zinc-blende Si0.5Ge0.5 (F-43m, No. 216), Ni(Si) defect, an ordered alloy, charge +1, spin 1/2, about C3v symmetry, nucleus: Ni with 4 Ge at 2.31 to 2.35 Å, part of the defect and with the most spin by PBEsol on HSE06 geometries (remark: transition-metal guests' couplings missed their lab check; sensitive to the k-mesh; much of the isotropic part may be the PAW potential's error; rough, as it's sensitive to the k-mesh; the orbital term is left out, and may be large) => ⁶¹Ni isotropic hyperfine coupling constant a_iso 6.13 MHz